With r2SCAN, we obtain for the neutral point defect N_i in Mg14GaSn (space group P-6m2, #187) (32-atom supercell) a largest shift of a host atom of 0.113 Å. With r2SCAN, we obtain for the neutral point defect H_i in Ta14WMo (space group P4/mmm, #123) (32-atom supercell) a largest shift of a host atom of 0.065 Å. Calculations on a neutral Zr vacancy (site 2 of 2) in Zr2Ti2NbN5 (space group R3m) (40-atom cell) with r2SCAN (remark: doubtful: the cells may differ in a second way, such as a distortion that only some of them made, so their differences needn't come from the stated change) yield a largest shift of a host atom of 0.123 Å. Calculations on the neutral point defect V_O (2-fold site) in LiCa2ReO6 (space group C2/m, #12) (40-atom supercell) with r2SCAN yield a largest shift of a host atom of 0.291 Å. Calculations on the neutral point defect N_i in La2PtGa (space group P21/m, #11) (32-atom supercell) with r2SCAN yield a largest shift of a host atom of 0.194 Å. Calculations on the neutral point defect He_i in Ba2ZrS2Te2 (space group I4/mmm, #139) (35-atom supercell) with HSE06 yield a largest shift of a host atom of 0.104 Å. Calculations on the neutral point defect H_i in NaGeP (space group P63mc, #186) (24-atom supercell) with r2SCAN yield a largest shift of a host atom of 0.387 Å. With r2SCAN, we obtain for the neutral point defect Se_i in CdZn2S2Se (space group Cm, #8) (36-atom supercell) a largest shift of a host atom of 1.380 Å. Calculations on a neutral C interstitial in Nb3Mo13 (space group Amm2) (32-atom cell) with r2SCAN yield a largest shift of a host atom of 0.334 Å. Calculations on the neutral point defect O_i in Ta2NbSbO10 (space group Cm, #8) (28-atom supercell) with PBEsol yield a largest shift of a host atom of 0.659 Å. Calculations on a neutral H interstitial in ScAl5N6 (space group P-4m2) (48-atom cell) with r2SCAN yield a largest shift of a host atom of 0.236 Å. With PBEsol, we obtain for the neutral point defect V_Po (1-fold site) in PoS (space group P1, #1) (24-atom supercell) a largest shift of a host atom of 0.383 Å.